SiO2 [R-3]
functional: r2SCAN
bulk modulus: 21 GPa
experiment: SiO2 (amorphous, silica glass): bulk modulus 37 GPa

Sr$_{3}$Pt$_{2}$Sb$_{2}$HI [R3m]
functional: r²SCAN+rVV10
remark: with most of the surface rearranged
mean surface energy of the equilibrium shape: 0.69 J/m²
share of the equilibrium shape on its main form of face: 27 %
flatness of the equilibrium shape: 1.53
elongation of the equilibrium shape: 1
sphericity of the equilibrium shape: 0.92
formation energy of a 5 nm particle: -1.007 eV per atom